{"formula": "monoclinic ZrO2", "sg": "P21/c", "case": "F on O's site next to Nb on Zr's site, charge 0, spin 1, on the O site with 3 Zr at a mean 2.09 Å, about C1 symmetry, nucleus: O with 3 Zr at 2.13 to 2.23 Å and 1 Nb at 2.20 Å, 2.2 Å from the atom with the most spin", "xc": "HSE06", "¹⁷O hyperfine coupling (Axx + Ayy + Azz)/3 [MHz]": 1.32, "A_dip(¹⁷O) (A∥ = A_iso + 2A_dip) [MHz]": -1.76, "¹⁷O CQ [MHz]": -0.76, "EFG asymmetry (Vxx − Vyy)/Vzz": 0.48, "N↑ − N↓ in the atom's Voronoi cell [electrons]": 0.065, "site-projected net spin of p character (PAW sphere) [electrons]": 0.013}